| compound | space group | system | method | remark | result |
|---|---|---|---|---|---|
| monoclinic Sn2MnTe4 | C2/m, #12 | - | SevenNet-l3i5 (machine-learned potential) | doubtful: it relaxed to a cell whose proportions differ from the given one's by over 8% | mean atomic volume 30.8 A^3/atom |
| rhombohedral Ta5Nb2C7 | R-3m, #166 | - | PBEsol+DMFT | - | largest paramagnetic-state d-shell local moment at long times 0.000 Bohr magnetons; largest equal-time local magnetic moment of any d shell 1.656 Bohr magnetons |
| monoclinic ordered ZnSnP1.5As0.5 | C2, #5 | - | GGA-PBEsol | - | ΔHf -0.18 eV/atom |
| orthorhombic CoNi2Cu3Al6 | Cmmm, #65 | Pt dopant on a Ni site, substitution level 1/4 | HSE12s | doubtful | net spin magnetic moment per cell 2.684 Bohr magnetons; maximum local spin moment 1.661 Bohr magnetons |
| monoclinic La7YO12 | Pm, #6 | - | MACE-MPA-0 (machine-learned potential) | - | Γ-point frequency of the computational cell's topmost phonon branch 530.8 1/cm; ΔE_mix vs. Pnma Y2O3 and Pnma La2O3 19.47 meV/atom |
| Ca4PdAg | P4/mcc | Pt substituting for Pd, 1 in 4 | r²SCAN | - | DOS near EF (about ±0.4 eV) 0.626 states/eV per atom |
| rhombohedral MoRuCoAl9 | R3, #146 | Fe dopant on a Co site, substitution level 1/4 | r²SCAN | doubtful: the cells may differ in a second way, such as a distortion that only some of them made, so their differences needn't come from the stated change | ΔV_atom/V_atom 0.544 % |
| hexagonal MgCu2In | P63/mmc, #194 | (11-20)-oriented surface, 10.9-Å-thick slab | r²SCAN | doubtful | DOS near EF (about ±0.2 eV) 0.394 states/eV per atom |